At the MACE-MPA-0 (machine-learned potential) level, tetragonal Ti3Pd2Zn in P4mm, tetragonal (remark: doubtful: it relaxed to a cell whose proportions differ from the given one's by over 8%) shows an incompressibility of 135 GPa.

At the r2SCAN+SOC level, HfZrTa2Ge2 in I4mm shows an E_f of -0.67 eV per atom.

At the hybrid DFT (HSE06) level, tetragonal HfPdAgSi2 in I-4m2, tetragonal shows a calculated band gap of 0.00 eV.

According to DFT (r2SCAN), Ga5P2As3 in I-4m2 (on the lattice of In5P2As3) has an average nearest-neighbor distance of 2.604 Å and a ⟨dNN⟩ (Ga site, 4-fold coordination) of 2.610 Å.

At the HSEsol level, trigonal GaPSiSe in P3m1, trigonal shows a calculated band gap of 1.24 eV.

According to DFT (PBEsol), Mg3PBrI2 in Pm has an E_f of -1.02 eV per atom.

At the DFT-LDA level, Al5P2AsSb2 in I-4m2 shows a calculated band gap of 0.79 eV.

According to DFT (PBEsol), orthorhombic SrLaSi2 in Cmcm, orthorhombic has a room-temperature resistivity of 40.7 μΩ-cm.

According to DFT (PBEsol), tetragonal ZnInAlS4 in I-4, tetragonal (+3% (100) biaxial strain) has a total energy per atom referenced to zero strain of 6.932 meV atom⁻¹ and a mean in-plane stress σ∥ (positive = tensile) of 1.609 GPa.

At the vdW-DF-cx level, monoclinic Mo2Ru2CN in Pm, monoclinic shows a D(E) averaged from about 0.2 eV below to about 0.2 eV above EF of 0.568 states/eV per atom.

At the BLYP level, rhombohedral Al5P3BiSb in R3m, rhombohedral shows an E_f of -0.53 eV per atom.

At the DFT (r2SCAN) level, orthorhombic Mg4SnSe5 in Immm, orthorhombic shows an E_f of -1.20 eV per atom.

According to DFT-LDA, cubic Mg6TiO8 in Fm-3m, cubic (-0.75% [001] uniaxial strain) has an average volume per atom of 9.6 Å^3/atom.

According to DFT (r2SCAN), cubic NiIn2 in Fm-3m, cubic has a cell length a of 6.165 Å, a ρ of 8.174 g/cc, an average nearest-neighbor distance of 2.669 Å, a shortest Ni nearest-neighbour distance of 2.669 Å and a first-shell Ni bond distance (max.) of 2.669 Å.

According to PET-OMat-S (machine-learned potential), Sc2NiAs in Amm2 (-3% biaxial strain in the (001) plane, other dimensions held) has a lowest optical phonon frequency at Γ (imaginary shown as negative) of 132.9 1/cm.

At the PET-OMAD-S (machine-learned potential) level, orthorhombic MgO in Cmc2_1, orthorhombic shows a Debye temperature from elastic constants of 562.5 K. Experimentally, MgO (periclase, Fm-3m) has a Debye temperature of 946 K (single crystal).